Computed values

formula  method  remark  result
Ru in place of one Al atom 5.8 Å below the Al-terminated RuAl(100) surface  rev-vdW-DF2  magnetic, but relaxed without spin  height of Ru relative to the top atomic plane of the clean surface -5.79 Å; distance of Ru from the ideal lattice position 0.01 Å; distance d(Ru–Ru) to the nearest Ru 2.59 Å; r(Ru–nearest Al) 2.98 Å; AIM atomic charge q_Ru -0.04 e; largest host-lattice atomic displacement u_max 0.05 Å
Ru-doped stepped Mo(321) (one dopant atom on the Mo site 2.3 Å below the surface)  rev-vdW-DF2  -  height of Ru relative to the top atomic plane of the clean surface -2.34 Å; distance of Ru from the ideal lattice position 0.02 Å; r(Ru–nearest Mo) 2.51 Å; AIM atomic charge q_Ru -0.64 e; largest host-lattice atomic displacement u_max 0.05 Å
Ru in place of one Cu atom 1.2 Å below the Cu(110) surface  rev-vdW-DF2  -  height of Ru relative to the top atomic plane of the clean surface -1.13 Å; distance of Ru from the ideal lattice position 0.03 Å; r(Ru–nearest Cu) 2.53 Å; AIM atomic charge q_Ru -0.20 e; largest host-lattice atomic displacement u_max 0.07 Å
Ru_Ta in Al3Ta(110) (Al-terminated, site depth 4.0 Å)  rev-vdW-DF2  -  height of Ru relative to the top atomic plane of the clean surface -4.13 Å; distance of Ru from the ideal lattice position 0.15 Å; r(Ru–nearest Al) 2.55 Å; AIM atomic charge q_Ru -2.25 e; largest host-lattice atomic displacement u_max 0.07 Å